amorphous In-Ga-Zn oxide (In:Ga:Zn = 2:1:2), In atom (bonded to 5 O; 3.89 Å from the defect) at an O vacancy holding one H (charge +1; as H on metal; the missing O was bonded to 3 In and 1 Ga; nearest metals Ga at 1.9 Å, In at 2.2 Å, In at 2.4 Å, In at 2.5 Å and Ga at 3.4 Å) by r2SCAN (remark: not checked against measurements; a learned potential made the glass; without the cell's charged background, about 0.2 eV higher per unit of positive charge; with the core hole its sign may differ) -> In 1s binding energy shift in the initial-state approximation, relative to the In mean in the pristine film 0.09 eV, In 1s binding energy shift in the initial-state approximation, relative to the same atom without the defect 0.09 eV
a-InGaZnO4, In atom (bonded to 6 O; 2.59 Å from the defect) at interstitial H (charge +1; as a hydroxyl; nearest metals Zn at 2.2 Å, In at 2.5 Å, In at 2.6 Å, Ga at 2.6 Å and In at 2.7 Å) by r2SCAN (remark: not checked against measurements; a learned potential made the glass; without the cell's charged background, about 0.2 eV higher per unit of positive charge; with the core hole its sign may differ) -> In 1s binding energy shift in the initial-state approximation, relative to the In mean in the pristine film -0.17 eV, In 1s binding energy shift in the initial-state approximation, relative to the same atom without the defect 0.42 eV
amorphous In-Zn-O with In:Zn = 1:2, In atom (bonded to 5 O; 3.98 Å from the defect) at an O vacancy holding one H (charge -1; as H on metal; the missing O was bonded to 1 In and 3 Zn; nearest metals In at 1.9 Å, Zn at 1.9 Å, Zn at 2.3 Å, Zn at 2.4 Å and Zn at 3.6 Å) by r2SCAN (remark: not checked against measurements; a learned potential made the glass; it may ionize in a larger cell; metals trap two of the electrons, and in HSE06 such forms are almost never as stable as charge +1; without the cell's charged background, about 0.2 eV higher per unit of positive charge; with the core hole its sign may differ) -> In 1s binding energy shift in the initial-state approximation, relative to the In mean in the pristine film 0.37 eV, In 1s binding energy shift in the initial-state approximation, relative to the same atom without the defect 0.18 eV
a-In2O3, In atom (bonded to 6 O; 3.96 Å from the defect) at an O vacancy (charge +2; the missing O was bonded to 4 In; nearest metals In at 2.2 Å, In at 2.5 Å, In at 2.9 Å, In at 3.0 Å and In at 3.6 Å) by r2SCAN (remark: not checked against measurements; a learned potential made the glass; without the cell's charged background, about 0.2 eV higher per unit of positive charge; with the core hole its sign may differ) -> In 1s binding energy shift in the initial-state approximation, relative to the In mean in the pristine film -0.03 eV, In 1s binding energy shift in the initial-state approximation, relative to the same atom without the defect -0.05 eV
amorphous In-Ga-O with In:Ga = 1:1, In atom (bonded to 4 O; 3.64 Å from the defect) at an O vacancy holding one H (charge -1; as H on metal; the missing O was bonded to 3 In; nearest metals In at 1.6 Å, In at 2.1 Å, Ga at 3.1 Å, In at 3.5 Å and In at 3.6 Å) by r2SCAN (remark: not checked against measurements; a learned potential made the glass; it may ionize in a larger cell; metals trap two of the electrons, and in HSE06 such forms are almost never as stable as charge +1; without the cell's charged background, about 0.2 eV higher per unit of positive charge; with the core hole its sign may differ) -> In 1s binding energy shift in the initial-state approximation, relative to the In mean in the pristine film -0.43 eV, In 1s binding energy shift in the initial-state approximation, relative to the same atom without the defect 0.05 eV
amorphous phase of In-Ga-Zn-O with 4:1:1 cation stoichiometry, In atom (bonded to 6 O; 2.90 Å from the defect) at an O vacancy holding one H (charge -1; as H on metal; the missing O was bonded to 2 In and 1 Ga; nearest metals In at 1.7 Å, In at 1.8 Å, In at 2.1 Å, In at 3.0 Å and In at 3.6 Å) by r2SCAN (remark: not checked against measurements; a learned potential made the glass; it may ionize in a larger cell; metals trap two of the electrons, and in HSE06 such forms are almost never as stable as charge +1; without the cell's charged background, about 0.2 eV higher per unit of positive charge; with the core hole its sign may differ) -> In 1s binding energy shift in the initial-state approximation, relative to the In mean in the pristine film 0.52 eV, In 1s binding energy shift in the initial-state approximation, relative to the same atom without the defect 0.17 eV
amorphous In-Zn-O with In:Zn = 1:3, In atom (bonded to 6 O; 2.64 Å from the defect) at interstitial H (charge -1; as H on metal; nearest metals Zn at 1.7 Å, Zn at 1.7 Å, In at 2.6 Å, Zn at 2.8 Å and Zn at 3.0 Å) by r2SCAN (remark: not checked against measurements; a learned potential made the glass; usually not the lowest form at this charge; includes a lasting rearrangement of the glass; without the cell's charged background, about 0.2 eV higher per unit of positive charge; with the core hole its sign may differ) -> In 1s binding energy shift in the initial-state approximation, relative to the In mean in the pristine film 0.14 eV, In 1s binding energy shift in the initial-state approximation, relative to the same atom without the defect 0.03 eV
amorphous phase of In-Ga-Zn-O with 2:1:1 cation stoichiometry, In atom (bonded to 6 O; 3.98 Å from the defect) at interstitial H (charge -1; as H on metal; nearest metals In at 1.9 Å, In at 1.9 Å, In at 2.9 Å, Zn at 3.3 Å and Ga at 3.4 Å) by r2SCAN (remark: not checked against measurements; a learned potential made the glass; usually not the lowest form at this charge; without the cell's charged background, about 0.2 eV higher per unit of positive charge; with the core hole its sign may differ) -> In 1s binding energy shift in the initial-state approximation, relative to the In mean in the pristine film -0.43 eV, In 1s binding energy shift in the initial-state approximation, relative to the same atom without the defect 0.08 eV
amorphous In-Zn-O with In:Zn = 1:1, In atom (bonded to 5 O; 2.18 Å from the defect) at an O vacancy (charge +2; the missing O was bonded to 3 In and 1 Zn; nearest metals Zn at 2.1 Å, In at 2.2 Å, In at 2.5 Å, In at 2.7 Å and Zn at 3.4 Å) by r2SCAN (remark: not checked against measurements; a learned potential made the glass; without the cell's charged background, about 0.2 eV higher per unit of positive charge; with the core hole its sign may differ) -> In 1s binding energy shift in the initial-state approximation, relative to the In mean in the pristine film 0.19 eV, In 1s binding energy shift in the initial-state approximation, relative to the same atom without the defect 0.39 eV
amorphous In-Ga-Zn oxide (In:Ga:Zn = 3:1:2), In atom (bonded to 5 O and 1 H; to 6 O without the defect; 1.88 Å from the defect) at interstitial H (charge -1; as H on metal; nearest metals Zn at 1.8 Å, In at 1.9 Å, Zn at 2.5 Å, In at 2.7 Å and Ga at 3.3 Å) by r2SCAN (remark: not checked against measurements; a learned potential made the glass; usually not the lowest form at this charge; includes a lasting rearrangement of the glass; without the cell's charged background, about 0.2 eV higher per unit of positive charge; with the core hole its sign may differ) -> In 1s binding energy shift in the initial-state approximation, relative to the In mean in the pristine film -0.11 eV, In 1s binding energy shift in the initial-state approximation, relative to the same atom without the defect 0.14 eV
amorphous phase of In-Ga-Zn-O with 1:3:2 cation stoichiometry, In atom (bonded to 5 O; 3.87 Å from the defect) at an O vacancy holding one H (charge +1; as H on metal; the missing O was bonded to 2 In, 1 Ga and 1 Zn; nearest metals Ga at 1.7 Å, In at 2.1 Å, In at 2.6 Å, Zn at 2.6 Å and Ga at 3.7 Å) by r2SCAN (remark: not checked against measurements; a learned potential made the glass; without the cell's charged background, about 0.2 eV higher per unit of positive charge; with the core hole its sign may differ) -> In 1s binding energy shift in the initial-state approximation, relative to the In mean in the pristine film -0.02 eV, In 1s binding energy shift in the initial-state approximation, relative to the same atom without the defect 0.03 eV
amorphous In-Ga-Zn oxide (In:Ga:Zn = 3:1:1), In atom (bonded to 6 O; to 5 O without the defect; 2.70 Å from the defect) at interstitial H (charge -1; as H on metal; nearest metals Zn at 1.6 Å, Zn at 1.7 Å, In at 2.6 Å, In at 2.7 Å and In at 3.5 Å) by r2SCAN (remark: not checked against measurements; a learned potential made the glass; usually not the lowest form at this charge; includes a lasting rearrangement of the glass; without the cell's charged background, about 0.2 eV higher per unit of positive charge; with the core hole its sign may differ) -> In 1s binding energy shift in the initial-state approximation, relative to the In mean in the pristine film 0.20 eV, In 1s binding energy shift in the initial-state approximation, relative to the same atom without the defect 0.12 eV
amorphous phase of In-Ga-Zn-O with 2:2:1 cation stoichiometry, In atom (bonded to 6 O; to 5 O without the defect; 3.06 Å from the defect) at interstitial H (charge +1; as a hydroxyl; nearest metals Ga at 2.3 Å, Zn at 2.6 Å, Ga at 2.9 Å, In at 3.1 Å and Ga at 3.2 Å) by r2SCAN (remark: not checked against measurements; a learned potential made the glass; includes a lasting rearrangement of the glass; without the cell's charged background, about 0.2 eV higher per unit of positive charge; with the core hole its sign may differ) -> In 1s binding energy shift in the initial-state approximation, relative to the In mean in the pristine film 0.51 eV, In 1s binding energy shift in the initial-state approximation, relative to the same atom without the defect -0.07 eV
amorphous In-Ga oxide (In:Ga = 2:1), In atom (bonded to 4 O and 1 H; to 6 O without the defect; 2.14 Å from the defect) at an O vacancy holding two H (charge 0; as two H on metals; the missing O was bonded to 4 In; nearest metals In at 2.1 Å, In at 2.2 Å, In at 2.6 Å, In at 2.6 Å and In at 3.5 Å) by r2SCAN (remark: not checked against measurements; a learned potential made the glass; with the core hole its sign may differ) -> In 1s binding energy shift in the initial-state approximation, relative to the In mean in the pristine film 0.48 eV, In 1s binding energy shift in the initial-state approximation, relative to the same atom without the defect 0.69 eV
amorphous In-Zn-O with In:Zn = 2:1, In atom (bonded to 6 O; 2.92 Å from the defect) at interstitial H (charge -1; as a hydroxyl; nearest metals Zn at 2.3 Å, Zn at 2.5 Å, In at 2.7 Å, In at 2.9 Å and In at 2.9 Å) by r2SCAN (remark: not checked against measurements; a learned potential made the glass; it may ionize in a larger cell; metals trap two of the electrons, and in HSE06 such forms are almost never as stable as charge +1; includes a lasting rearrangement of the glass; without the cell's charged background, about 0.2 eV higher per unit of positive charge; with the core hole its sign may differ) -> In 1s binding energy shift in the initial-state approximation, relative to the In mean in the pristine film 0.09 eV, In 1s binding energy shift in the initial-state approximation, relative to the same atom without the defect 0.17 eV
amorphous In-Ga-Zn oxide (In:Ga:Zn = 1:1:2), In atom (bonded to 5 O; to 6 O without the defect; 2.22 Å from the defect) at an O vacancy (charge +2; the missing O was bonded to 2 In and 1 Ga; nearest metals In at 2.2 Å, Ga at 2.5 Å, In at 2.5 Å, Zn at 3.4 Å and In at 3.9 Å) by r2SCAN (remark: not checked against measurements; a learned potential made the glass; includes a lasting rearrangement of the glass; without the cell's charged background, about 0.2 eV higher per unit of positive charge; with the core hole its sign may differ) -> In 1s binding energy shift in the initial-state approximation, relative to the In mean in the pristine film 0.15 eV, In 1s binding energy shift in the initial-state approximation, relative to the same atom without the defect 0.32 eV